GGA-PBEsol gives tetragonal Nb2Cu in I4/mcm a basal-plane resistivity due to electron-phonon scattering at 300 K of 63.13 μΩ cm, a ρc (phonon-limited, 300 K) of 58.09 μΩ cm, an electron-phonon interaction constant lambda of 0.546 and an electron mean free path at 300 K of 2.502 nm.
r2SCAN meta-GGA predicts that tetragonal WMoPt2 in I4/mmm (in the WMoRh2 lattice) has a basal-plane resistivity due to electron-phonon scattering at 300 K of 28.73 μΩ cm, a ρc (phonon-limited, 300 K) of 21.89 μΩ cm, an electron-phonon interaction constant lambda of 0.597 and an electron mean free path at 300 K of 4.483 nm.